Computed values

Li3Ga2AlS6 (space group C2/m) | PBE+D3(BJ) (remark: doubtful) | hole mass (harmonic mean over directions) 0.591 m_e
SnSi3CGe3(010) surface (space group Cm, No. 8), 3.8 Å film | vdW-DF (remark: doubtful: it includes the strain energy of another functional's geometry) | surface energy 0.78 J/m²